- LT-ZrMo2O8, +0.8% biaxial strain in the (001) plane: r²SCAN longest O–X distance (X = first-shell neighbor) 2.049 Å, strain perpendicular to the (001) plane -0.529 %
- Ba4P2O (Cmce), +1% biaxial strain in the (001) plane: r²SCAN longest O–X distance (X = first-shell neighbor) 2.999 Å, strain perpendicular to the (001) plane -1.064 %